Calculated properties

Crystal & Space group & System & Functional & Result & observed \\
\hline
LiSiNO & Pca21 & -2.4% uniaxial strain along [010] & HSE06@PBE & calculated direct band gap 7.045 eV & - \\
wurtzite indium mononitride & P6$_3$mc, hexagonal & - & HSE06 hybrid DFT & calculated band-gap energy 0.7 eV & band gap = 0.7 eV (approximate) \\
ZrTi$_3$O$_8$ & C222, orthorhombic & - & DFT (PBE) & volume per atom 12 A^3/atom & - \\
InGaSe$_2$ & P$\bar{3}$m1, trigonal & - & PBE+D3(BJ) & min. optical phonon freq. at Γ (imag. as negative) 17.83 cm⁻¹ & - \\
Hf$_3$Si$_3$N$_8$ & R3, rhombohedral & +2.25% uniaxial strain parallel to [0001] & DFT (PBE) & calculated direct band gap 2.754 eV & - \\
zirconium titanate & Cmmm, orthorhombic & +2% isotropic strain within the (001) plane & DFT (PBEsol) & m$_h$* (harmonic average over directions) 2.528 m_e & - \\
TaNbV$_2$N$_4$ & Pm, monoclinic & -0.75% uniaxial strain parallel to [100] & DFT (PBE) & volume per atom 10 A^3/atom & - \\
Ba$_2$H$_3$NO$_6$ & P$\bar{6}$2m, hexagonal & +2% uniaxial strain parallel to [0001] & DFT (PBEsol) & ε(0) 10 & - \\